compound, system, functional, remark, result
"indium gallium oxide (amorphous, 1 In per 1 Ga)", "O atom (bonded to 1 In and 2 Ga; 3.27 Å from the defect) at an O vacancy holding one H (charge +1; as H on metal; the missing O was bonded to 3 Ga; nearest metals Ga at 1.7 Å, Ga at 2.0 Å, Ga at 2.3 Å, Ga at 3.3 Å and In at 3.5 Å)", HSE06 on r2SCAN geometries, such values missed their lab check; a learned potential made the glass, ¹⁷O quadrupole coupling constant (C_Q) 5.82 MHz
"indium zinc oxide (amorphous, 1 In per 1 Zn)", "O atom (bonded to 1 In and 3 Zn; 2.56 Å from the defect) at an O vacancy with one H 2.3 Å away (charge -1; as H on metal; the missing O was bonded to 1 In and 3 Zn; the metals nearest to the vacant site are In at 1.5 Å, Zn at 1.7 Å, Zn at 1.9 Å, Zn at 2.4 Å and Zn at 3.4 Å)", r2SCAN, "such values missed their lab check; a learned potential made the glass; it may ionize in a larger cell; metals trap two of the electrons, and in HSE06 such forms are almost never as stable as charge +1", ¹⁷O quadrupole coupling constant (C_Q) -1.61 MHz; EFG asymmetry parameter η 0.86
a-In–Ga–Zn–O with cation ratio In:Ga:Zn = 2:1:1, "O atom (bonded to 2 In and 2 Zn; 2.58 Å from the defect) at an O vacancy with one H 2.6 Å away (charge -1; as H on metal; the missing O was bonded to 1 In, 1 Ga and 2 Zn; the metals nearest to the vacant site are Ga at 1.6 Å, In at 1.7 Å, Zn at 2.2 Å, Zn at 2.3 Å and Zn at 3.6 Å)", LAK on r2SCAN geometries, "such values missed their lab check; a learned potential made the glass; metals trap two of the electrons, and in HSE06 such forms are almost never as stable as charge +1", ¹⁷O quadrupole coupling constant (C_Q) -2.22 MHz
amorphous In2O3, "O atom (bonded to 4 In; 3.52 Å from the defect) at two interstitial H from a split H2 (charge 0; as one H on metal and a hydroxyl; the metals nearest to either H are In at 1.9 Å, In at 2.1 Å, In at 2.6 Å, In at 2.6 Å and In at 3.1 Å)", r2SCAN, such values missed their lab check; a learned potential made the glass; includes a lasting rearrangement of the glass, ¹⁷O quadrupole coupling constant (C_Q) -3.14 MHz; EFG asymmetry parameter η 0.13
Ga2O3 in the amorphous state, "O atom (bonded to 4 Ga; to 3 Ga without the defect; 2.85 Å from the defect) at interstitial H (charge -1; as a hydroxyl; nearest metals Ga at 2.4 Å, Ga at 2.5 Å, Ga at 2.7 Å, Ga at 2.7 Å and Ga at 2.8 Å)", LAK on r2SCAN geometries, such values missed their lab check; a learned potential made the glass; metals trap two of the electrons, ¹⁷O quadrupole coupling constant (C_Q) 3.70 MHz
amorphous phase of InGaZnO4 (3 K/ps quench), "O atom (bonded to 3 In and 1 Zn; 3.50 Å from the defect) at an O vacancy holding one H (charge -1; as H on metal; the missing O was bonded to 1 In, 1 Ga and 1 Zn; nearest metals Ga at 1.6 Å, In at 1.9 Å, Zn at 1.9 Å, Ga at 3.2 Å and In at 3.5 Å)", HSE06 on r2SCAN geometries, "such values missed their lab check; a learned potential made the glass; metals trap two of the electrons, and in HSE06 such forms are almost never as stable as charge +1; includes a lasting rearrangement of the glass; the sign means little, as η is near 1", ¹⁷O quadrupole coupling constant (C_Q) 2.14 MHz
amorphous Ga-Zn oxide (Ga:Zn = 1:1), "O atom (bonded to 1 Ga and 3 Zn at 1.90 to 2.22 Å), defect-free, quenched sample 6", r2SCAN, such values missed their lab check; a learned potential made the glass, ¹⁷O quadrupole coupling constant (C_Q) -2.21 MHz; EFG asymmetry parameter η 0.70
"indium gallium oxide (amorphous, 3 In per 1 Ga)", "O atom (bonded to 4 In at 2.06 to 2.23 Å), pristine, quenched model 8", HSE06 on r2SCAN geometries, such values missed their lab check; a learned potential made the glass, ¹⁷O quadrupole coupling constant (C_Q) 2.61 MHz